DFT results

* WRh2Ir in Cmcm: DFT (r2SCAN) ⟨V_Bader⟩(W) 12.7 Å³, ⟨V_Bader⟩(Rh) 14.0 Å³, ⟨V_Bader⟩(Ir) 16.1 Å³